At the r2SCAN meta-GGA level, an O atom (bonded to 2 In, 1 Ga and 1 Zn at 1.87 to 2.30 Å) in low-density non-crystalline InGaZnO4 (mass density 4.75 g/cm³) (quenched structure 2, no defects) (remark: such values missed their lab check; a learned potential made the glass) shows a ¹⁷O quadrupole coupling constant (C_Q) of -2.33 MHz and an electric field gradient asymmetry parameter of 0.82.